First-principles data

formula & symmetry & method & result \\
\hline
Sm4Si2O7S3 & I41/amd & r²SCAN & minimum Si–O interatomic distance 1.62 angstrom; minimum Sm–O interatomic distance 2.34 angstrom; minimum Sm–S interatomic distance 2.82 angstrom \\
Be2MgKF8 & P-1 & r²SCAN & minimum Be–F interatomic distance 1.51 angstrom; minimum Mg–F interatomic distance 1.95 angstrom; minimum K–F interatomic distance 2.66 angstrom \\